Q: What does DFT-r2SCAN give for Ni4Si5V (P3m1, trigonal)?
A: The volume per atom is 13.0 Å^3/atom.

Task: estimate the HSEsol result for AuInPd4 (Cmmm, orthorhombic).
Answer: volume per atom 15.6 Å^3/atom

Task: estimate the PET-MAD-S 1.6 (machine-learned potential) result for Zn2OS (I-42d) (remark: without LO-TO splitting).
Answer: highest phonon wavenumber at q = 0 (without LO–TO splitting) 479 cm-1

Task: estimate the DFT-PBEsol result for AgCs2F6Rb (Fm-3m, cubic).
Answer: E_form -2.10 eV per atom

Task: estimate the TASK result for SSeTl4 (C2/m, monoclinic) (-2.4% biaxial strain in the (010) plane).
Answer: calculated energy band gap 0.25 eV

Q: What does r²SCAN+SOC give for Al3La2Zn5 (P-4m2, tetragonal) (at 4.5 GPa) (remark: doubtful)?
A: The near-Fermi-level density of states (DOS, window half-width ≈ 0.2 eV) is 0.360 states/eV per atom.

Task: estimate the DFT-PBEsol result for GeN8Si2Sn3 (Cm, monoclinic).
Answer: volume per atom 11.0 Å^3/atom

Task: estimate the DFT-PBEsol result for MoZn (I4/mmm, tetragonal) (+2% biaxial strain in the (100) plane, other dimensions held).
Answer: near-Fermi-level density of states (DOS, window half-width ≈ 0.2 eV) 0.393 states/eV per atom, energy relative to the unstrained structure 14.36 meV/atom and average of the two in-plane principal stresses (tension taken as positive) 7.462 GPa

Task: estimate the B1WC result for AuGaSe2 (R-3m, rhombohedral).
Answer: volume per atom 23.0 Å^3/atom

Task: estimate the DFT-r2SCAN result for AgAu6Pt (I4/mmm, tetragonal) (on the lattice of MgPtAu6).
Answer: average distance from each atom to its closest neighbor 2.870 Å and mean Ag-site bond distance (CN = 12) 2.870 Å

Q: What does DFT-PBEsol give for Co3Fe2Pt (P3m1)?
A: The bulk modulus B is 226 GPa.

Q: What does DFT-r2SCAN give for CoFeMn2Ni2 (P3m1, trigonal)?
A: The E_form is -0.09 eV per atom.